Calculated properties

Task: estimate the r²SCAN result for Be1 N2 Si1 (space group P-4m2).
Answer: magnetic moment per atom 0.00 μ_B/atom

Q: What does r²SCAN give for Lu3 N11 Si6 (space group P4bm)?
A: The shear modulus μ is 95 GPa and the Young modulus is 234 GPa.

Task: estimate the r2SCAN+rVV10 result for RbSc7Ta2B16O2 (space group P-6m2).
Answer: shear modulus μ 168 GPa and Young modulus 393 GPa

Q: What does derived from a search for surface states (r2SCAN) give for Al3 Ca1 O7 Sc1 (space group Cc) (remark: a learned potential puts a cut that couldn't be used 0.14 J/m² lower)?
A: The fraction of the bulk semilocal band gap retained at the surface is 61 %.

Q: What does r²SCAN give for O7 Pt2 Sc2 (space group Fd-3m)?
A: The shear modulus μ is 116 GPa and the Young modulus is 297 GPa.

Q: What does r²SCAN give for the Bi4 Br9 Ca12 K3 Se3(310) surface (space group Pm-3n) (remark: may be polar)?
A: The surface energy γ is 0.42 J m⁻².

Task: estimate the r2SCAN+rVV10 result for Ga2 Ge1 Se2 Si1 (space group R3m).
Answer: B_0 40 GPa

Q: What does r²SCAN give for Al1 B6 Mg1 (space group Cmce)?
A: The theoretical bandgap energy is 0.67 eV.